Simulation summary

Task: estimate the rev-vdW-DF2 result for the reaction Ir(EtCp)(chd)* → Ir(cyclo[C(CHCH3)CHCHCHCH])(chd)* + H* on Ir(111) precovered with 3.7 NH per nm² (1.61 nm² cell, chd: 1,3-cyclohexadiene) (remark: this method missed its lab check on clean surfaces' barriers; the layer has a lower arrangement that the search missed; the search may have missed a lower arrangement of the layer).
Answer: activation energy (Ea) relative to the adsorbed reactant state 1.18 eV

Task: estimate the rev-vdW-DF2 result for CHNCH(ads) → CHNC(ads) + H(ads) on the Pt(111) surface (remark: this method missed its lab check).
Answer: activation energy (Ea) relative to the adsorbed reactant state 0.91 eV

Task: estimate the RPBE//rev-vdW-DF2 result for the reaction RuCp2* → Ru(Cp)* + (Cp)* on Ru(10-15) precovered with 1.8 (Cp) per nm² (1.69 nm² cell) (remark: an adsorbate's ring lies on the surface, and has nearly left its metal; the reactant is unbound in this method, so this means little).
Answer: activation energy (Ea) relative to the adsorbed reactant state 0.09 eV

Q: What does rev-vdW-DF2 give for the reaction of 1,3-cyclohexadiene (chd*) to cyclo[CH2CHCHCHCHCH]* + H* on (CH3)3CN-covered Mo(110) with 2.9 (CH3)3CN per nm² (1.75 nm² cell, chd: 1,3-cyclohexadiene) (remark: this method missed its lab check on clean surfaces' barriers)?
A: The activation energy (Ea) relative to the adsorbed reactant state is 0.30 eV.

Q: What does optB88-vdW//rev-vdW-DF2 give for CH2CH* dissociation to C2H2* and H* on C54-phase TiSi2(131) with mixed Si/Ti termination (indexed with a < b < c) (remark: the same calculation in rev-vdW-DF2 missed its lab check)?
A: The activation energy (Ea) relative to the adsorbed reactant state is 0.73 eV.

Task: estimate the RPBE//rev-vdW-DF2 result for the reaction Pt(CH2CHCH2)2* → Pt(CH2CHCH2)(CH2CHCH)* + H* on Si-terminated PtSi(011) (axes b < a < c) precovered with 3.8 N(CH3)2 per nm² (1.58 nm² cell) (remark: the reactant is unbound in this method, so this means little).
Answer: activation energy (Ea) relative to the adsorbed reactant state 1.57 eV

Q: What does optB88-vdW//rev-vdW-DF2 give for the reaction CN* → C* + N* on Al-terminated NiAl(100) (remark: the same calculation in rev-vdW-DF2 missed its lab check)?
A: The activation energy (Ea) relative to the adsorbed reactant state is 1.62 eV.

Q: What does rev-vdW-DF2 give for the dissociation of adsorbed CH3CH(CH3)OH into adsorbed CH3CH(CH3)O and H on CH2CHCH2-precovered Rh(111) (3.0 CH2CHCH2 per nm²) (1.01 nm² cell) (remark: this method missed its lab check on clean surfaces' barriers)?
A: The activation energy (Ea) relative to the adsorbed reactant state is 0.70 eV.

Q: What does rev-vdW-DF2 give for H transfer to the surface (Si3H8* → SiH3SiHSiH3* + H*) on the Si-terminated (112) slab of tetragonal MoSi2 with a preadsorbed I layer of 5.6 atoms nm⁻² (1.24 nm² cell) (remark: this method missed its lab check on clean surfaces' barriers; the surface itself rearranges; the barrier may be far too high, as the path may not begin at the reactant's lowest pose; the layer rearranges into a higher form than its reference, and a lower one may exist; the search may have missed a lower arrangement of the layer)?
A: The activation energy (Ea) relative to the adsorbed reactant state is 1.24 eV.

Q: What does rev-vdW-DF2 give for the reaction [CH3][N]1[SiH]2[N]([CH3])[C]12[CH3]* → cyclo[C(CH3)N(CH3)SiHN(CH3)]* on Ni(111) (remark: this method missed its lab check; it probably has a faster way to split; further bonds break past the saddle; the top lies below the separated reactants or products)?
A: The activation energy (Ea) relative to the adsorbed reactant state is 0.56 eV and the apparent activation barrier, referenced to the gas-phase reactant is -3.05 eV.

Q: What does r²SCAN+rVV10//rev-vdW-DF2 give for the reaction iPr-amd* → CH3CH(CH3)NCCH3* + CH3CH(CH3)N* on Co/Si-terminated CoSi2(110) (iPr-amd: N,N'-diisopropylacetamidinate) (remark: the same calculation in rev-vdW-DF2 missed its lab check)?
A: The activation energy (Ea) relative to the adsorbed reactant state is 0.62 eV.

Task: estimate the optB88-vdW//rev-vdW-DF2 result for the reaction Cu(dmap)2* → Cu(dmap)* + dmap* on Al/Cu-terminated η2-CuAl(001) (axes b < c < a) (dmap: 1-dimethylamino-2-propoxide) (remark: the same calculation in rev-vdW-DF2 missed its lab check; the saddle has no imaginary mode on a rigid slab; it probably has a faster way to split).
Answer: activation energy (Ea) relative to the adsorbed reactant state 0.60 eV and apparent activation barrier, referenced to the gas-phase reactant -4.69 eV